DFT results

Crystal; Symmetry; Method; Result
Ba2AlTaO6; Fm-3m; DFT-PBEsol; CBM effective mass 0.84 m₀
tetragonal CuPtBaGe2; I-4m2; PET-OMAD-S (machine-learned potential); cell volume per atom 20.5 Å³ per atom
monoclinic MgCa3PAsI2; Pm; DFT-HSE06; "polycrystalline longitudinal sound velocity 3.988 km/s; speed of sound (shear waves, polycrystal) 2.323 km/s; Debye characteristic temperature from elastic data 247.8 K"
AgCaSbO4; I-4; DFT-PBEsol; "orientationally averaged effective hole mass (harmonic average) 5.642 m₀; Hill-averaged shear modulus GH 3.62 GPa; aggregate Young's modulus Y (VRH) 10.53 GPa; elastic stiffness constant C11 57.76 GPa; elastic stiffness constant C12 46.80 GPa"